[RPBE] hexagonal diamond Si [P63/mmc]: relative energy (diamond lattice taken as zero) = 11.35 meV/atom